Computed values

RPBE//r²SCAN+rVV10 predicts that the reaction WF6 → WF5* + F* (dissociative adsorption) on uncovered Co(0001) surface (0.84 nm² cell) (remark: not checked against measurements) has an E_rxn (product vs. separated reactants) of 1.28 eV and an E_rxn at the most stable site found (product vs. separated reactants) of 1.15 eV.